r²SCAN+rVV10 predicts that a surface O atom (bonded to H and Si, and to Hf of the adsorbate; donating an H bond to O; 0.5 Å below the adsorbate-free surface's top heavy atom) beside intact adsorbed HfF4 on amorphous SiO2 with 4.1 OH groups/nm² (0.69 nm⁻² coverage) (remark: one small patch, and a learned potential made the glass; the surface is metastable, as it has a lower form) has a bond length O-H of 1.00 Å, a bond length O-Si of 1.64 Å, a bond length O-Hf (to the adsorbate) of 2.35 Å and a hydrogen-bond length from H to its acceptor (donated to O) of 1.60 Å.